Calculated properties

Within r2SCAN+rVV10, an unsupported (100) thin film of brookite-phase TiO2 with 10 cation layers (indexed on a 9.2 × 5.4 × 5.1 Å cell, bare) (remark: not checked against measurements) is found to have a surface stress along the cell's 5.12 Å edge (positive if tensile) of -4.37 N/m, a surface stress perpendicular to the cell's 5.12 Å edge (positive if tensile) of -1.31 N/m and a magnitude of the shear surface stress along the cell's 5.12 Å edge of 0.00 N/m.

a slab model of the orthorhombic Pca21 ZrO2 (011) surface (free-standing, 8 cation layers) (polar axis c, at -3% biaxial strain, with 1 × (OH⁻ added on the positive face and H⁺ added on the negative face) per 36 Å² cell) was studied in r2SCAN+rVV10 (remark: not checked against measurements; it may have no barrier to the lower form; only metastable), where its surface stress along the cell's 5.12 Å edge (positive if tensile) equals 3.71 N/m, its surface stress perpendicular to the cell's 5.12 Å edge (positive if tensile) equals 7.55 N/m and its magnitude of the shear surface stress along the cell's 5.12 Å edge equals 0.46 N/m.

an isolated slab of 8 cation layers cleaved from bulk α-Al2O3 (corundum, R-3c) along the (11-20) plane (indexed on a 4.8 × 4.8 × 13.0 Å cell, bare) was studied in r2SCAN+rVV10 (remark: not checked against measurements), where its surface stress along the cell's 5.12 Å edge (positive if tensile) equals 0.50 N/m, its surface stress perpendicular to the cell's 5.12 Å edge (positive if tensile) equals 3.36 N/m and its magnitude of the shear surface stress along the cell's 5.12 Å edge equals 1.27 N/m.